First-principles data

## tetragonal NiRhTeO$_{6}$ (space group P4$_{2}$nm, No. 102)
PBEsol+U results
remark: without LO-TO splitting
highest phonon wavenumber at q = 0 (without LO–TO splitting): 729 cm-1